First-principles data

antipolar Pbca HfO₂ (011) slab in vacuum (8 cation layers), indices in the a, b, c = 10.0, 5.2, 5.0 Å setting, adsorbate-free by r2SCAN+rVV10 (remark: not checked against measurements) -> effective coordination number in cation layer 1 (counted from the surface, mean of both faces) 4.7, effective coordination number in cation layer 2 (counted from the surface, mean of both faces) 6.2, effective coordination number in cation layer 3 (counted from the surface, mean of both faces) 6.8, effective coordination number in cation layer 4 (counted from the surface, mean of both faces) 6.8
antipolar Pbca Hf₀.₅Zr₀.₅O₂ (211) slab in vacuum (4 cation layers), hkl relative to a 10.0 Å × 5.2 Å × 5.1 Å cell, alternating Hf and Zr cation planes, unpassivated by r2SCAN+rVV10 (remark: not checked against measurements) -> effective coordination number in cation layer 1 (counted from the face with the higher vacuum level) 5.7, effective coordination number in cation layer 2 (counted from the face with the higher vacuum level) 6.8, effective coordination number in cation layer 3 (counted from the face with the higher vacuum level) 6.8, effective coordination number in cation layer 4 (counted from the face with the higher vacuum level) 5.7